Formula	Symmetry	Case	Functional	Remark	Result
zinc-blende aluminum arsenide	-	vacancy-mediated S diffusion on the As sublattice, 2- charge state	r2SCAN	this method missed its lab check	3D migration barrier 2.84 eV
Zr3TeCl7	P3m1	-	r²SCAN+rVV10	-	average volume per atom 27.7 Å3/atom
D019 WIr3	P63/mmc	(10-11) surface, ending in WIr over 2 Ir	r2SCAN	-	surface formation energy 3.35 J m⁻²
m-zirconia	-	Ca–Ge defect pair (Ca$_\text{Zr}$–Ge$_\text{Zr}$)	HSE06	-	metastable (-1/-2) thermodynamic transition level above the valence band edge 1.30 eV; metastable (-1/-2) thermodynamic transition level below the conduction band edge 3.91 eV; metastable (-2/-3) thermodynamic transition level above the valence band edge 4.39 eV; metastable (-2/-3) thermodynamic transition level below the conduction band edge 0.82 eV; metastable (-3/-4) thermodynamic transition level above the valence band edge 3.90 eV; metastable (-3/-4) thermodynamic transition level below the conduction band edge 1.31 eV
LaV$_{3}$O$_{9}$	P2$_{1}$/m	H interstitial (H$_\text{i}$)	r²SCAN with HSE06 band edges	-	0–0 transition energy for hole capture starting from charge state 0 2.45 eV; relaxation energy for hole capture in charge state 0 0.67 eV; average phonon energy ⟨ħω⟩ for hole trapping at a defect of charge 0 111 meV; ΔE$_{b}$ (classical, nonradiative hole capture, q = 0) 1.17 eV; luminescence peak if a centre of charge 0 captures a hole radiatively 1.77 eV; full width at half maximum of the emission band at 300 K for hole capture at charge 0 0.65 eV
Nb$_{2}$Rh$_{2}$GaSb(001) surface	I$\bar{4}$2d	half a plane of Rh termination above Nb$_{2}$GaSb	r2SCAN	-	mean of the two principal surface stresses (tension positive) 2.6 N/m
alpha-Ga2O3	R-3c	N on O's site	HSE06	-	ZPL position for electron capture by a center of charge 0 2.41 eV; reorganisation energy λ for electron capture by a centre of charge 0 1.37 eV; average vibrational quantum for electron capture by a centre of charge 0 57 meV; lower-bound Huang-Rhys factor for capture of an electron by the defect with charge 0 23.9; classical NMP barrier (e⁻ capture, initial charge state 0) 0.20 eV; free-to-bound emission peak (radiative electron capture, initial q = 0) 1.04 eV
BaAlNbO5	C2/c	Al on Nb's site	r²SCAN with HSE06 band edges	-	unpaired electron number in the q = +1 state 1; unpaired electron number in the q = 0 state 0.00; unpaired electron number in the q = -1 state 1; unpaired electron number in the q = -2 state 0.00
Cd2ZnO3	Imm2	N on O's site, site 2b at 0 0.5 0.72	r²SCAN with HSE06 band edges	further charges may be stable	unpaired electron number in the q = +2 state 1; unpaired electron number in the q = +1 state 2; unpaired electron number in the q = 0 state 1
ordered In$_{0.75}$Al$_{0.25}$As	P$\bar{4}$3m	Mg-for-In substitution (Mg$_\text{In}$), in the growth that favours it most	r²SCAN+rVV10 with HSE06 band edges	-	formation energy for E$_{F}$ in the middle of the band gap 0.47 eV
Ba$_{2}$GeSb$_{4}$S$_{10}$	P4$_{2}$/mbc	As-for-Ge substitution (As$_\text{Ge}$), in the growth that favours it most	r²SCAN+rVV10 with HSE06 band edges	-	E$_{form}$ at the VBM (q = +1) -0.62 eV; E$_{form}$ at the VBM (q = 0) 0.78 eV; E$_{form}$ at the VBM (q = -1) 1.70 eV
Zr$_{2}$Si$_{0.75}$Co$_{0.25}$	I4/mcm	substitutionally disordered alloy	r2SCAN	-	mean absolute spin magnetic moment within Co atomic spheres 1.04 μ_B
Sr$_{2}$Cu$_{2}$CoO$_{2}$S$_{2}$(101) surface	I4/mmm	S termination above Cu, from the bulk band edges	r2SCAN	-	electron affinity 2.56 eV
RuNbO$_{4}$	I4$_{1}$md	-	r2SCAN	-	ΔH$_{f}$ -2.12 eV per atom
YMn2SiN	Cmcm, #63	Mn–Si antisite pair, charge: 0	r2SCAN	-	energy required to interchange two atoms on nearby lattice sites 2.42 eV
Ca3BN3	P4/mmm	(210) surface, ending in half a plane of Ca2N over CaBN2	r2SCAN	-	surface formation energy 0.95 J m⁻²
Bi$_{2}$ZnF$_{12}$(010) surface	P$\bar{1}$	half a plane of F termination above Bi, half a plane of F and Zn, from the bulk band edges	r²SCAN+rVV10	-	electron affinity 8.29 eV
sillimanite (Al$_{2}$SiO$_{5}$)	Pnma	F-for-O substitution (F$_\text{O}$), site 4c at 0.0 0.25 0.52	HSE06	-	(+1/-1) thermodynamic transition level above the valence band edge 5.28 eV; (+1/-1) thermodynamic transition level below the conduction band edge 1.79 eV
Li$_{2}$CoSiO$_{4}$ (lithium cobalt silicate)	Pna2$_{1}$	(210) face, 2 Li termination above 2 O	r²SCAN+U	-	perpendicular relaxation of the outermost lithium atoms away from the slab's central plane -0.12 Å
Ag$_{3}$InAl$_{2}$Se$_{6}$(105) surface	I$\bar{4}$	Ag termination above Se and Ag, from the bulk band edges	r²SCAN+rVV10	-	ionization potential 5.80 eV
KMgP(103) surface	P4/nmm	KP termination above Mg, from the bulk band edges	HSE06	-	electron affinity 1.08 eV
orpiment (arsenic trisulfide)	P2$_{1}$/c	As-on-S antisite defect (As$_\text{S}$), site 4e at 0.06 0.71 0.12, in the growth that favours it most	r²SCAN+rVV10 with HSE06 band edges	further charges may be stable	formation energy for E$_{F}$ in the middle of the band gap 1.19 eV
Cu$_{2}$CdSiTeSe$_{3}$(001) surface	Cm	half a plane of Cu termination above Te, from the bulk band edges	r2SCAN	-	ionization potential 4.56 eV
Cu$_{4}$P$_{3}$Se$_{4}$(101) surface	P$\bar{1}$	CuSe termination above P	r2SCAN	-	mean of the two principal surface stresses (tension positive) 0.3 N/m